Calculated properties

| Compound | Symmetry | System | Method | Remark | Result |
|---|---|---|---|---|---|
| intermetallic Zn3GaAl3 | P6_3/m | - | r²SCAN | - | Ga quadrupolar coupling constant CQ (absolute value) 1.01 MHz; max. NQR freq. (Ga) 0.504 MHz; electric field gradient Vzz at Al 0.48 ×10²¹ V/m²; electric field gradient asymmetry η at the aluminum nucleus 0.93; Al quadrupolar coupling constant CQ (absolute value) 1.70 MHz; max. NQR freq. (Al) 0.455 MHz |
| cadmium manganese plutonium oxide CdMnPuO6 | P-31c | - | r2SCAN+U | - | 5f orbital population per Pu atom (occupied states) 4.7; plutonium 5f band centre (filled states only, valence band top at zero) -2.05 eV; 2p orbital population per O atom (occupied states) 4.7; oxygen 2p band centre (filled states only, valence band top at zero) -2.97 eV |
| chromium tin selenide CrSn3Se6 | R3 | - | r2SCAN+rVV10 | metallic, and in good metals electrons carry most of the heat | Pugh's ductility index (B/G) 3.03; P-wave velocity VP 3.80 km/s; sound velocity vT (shear mode) 1.82 km/s; mean sound velocity vm 2.05 km/s; θD 207 K; amorphous limit of the lattice thermal conductivity 0.48 W/m-K |
| tin vanadium fluoride Sn2VF6 | P-3m1 | 119Sn Mössbauer spectrum | r²SCAN | - | δIS (Sn, rel. to CaSnO3 or SnO2) 3.54 mm/s; Sn quadrupole splitting 1.58 mm/s; electric field gradient Vzz at Sn -19.0 ×10²¹ V/m²; electric field gradient asymmetry η at the tin nucleus 0.00 |